crystal; case; method; remark; r_min at 1 eV [Å]; r_min at 3 eV [Å]; r_min at 10 eV [Å]; r_min at 30 eV [Å]; r_min at 100 eV [Å]; r_min at 300 eV [Å]
an isolated pair of neutral Ru and Rh atoms; lowest electronic state found, head-on collision, by centre-of-mass energy; scalar-relativistic r2SCAN; not checked against measurements; 1.736; 1.668; 1.526; 1.346; 1.122; 0.910
V + Zr system (two neutral atoms in free space); lowest electronic state found, head-on collision, by centre-of-mass energy; scalar-relativistic r2SCAN; "not checked against measurements; r2SCAN's free V atom has a configuration that isn't the lowest in CCSD(T); r2SCAN's free Zr atom has a configuration that isn't the lowest in CCSD(T)"; 1.622; 1.556; 1.423; 1.245; 1.015; 0.802